{"compound": "wurtzite AlN", "space_group": "P63mc", "system": "Li on Al's site, charge +1, spin 3/2, about C3v symmetry, nucleus: Al with 4 N at 1.87 to 1.92 Å, 1.92 Å from the atom with the most spin, mean of 3 alike", "method": "HSE06", "remark": "the isotropic part lacks core polarization", "isotropic hyperfine parameter a for ²⁷Al [MHz]": -8.06, "²⁷Al anisotropic hyperfine constant b (A∥ = a + 2b) [MHz]": 0.64}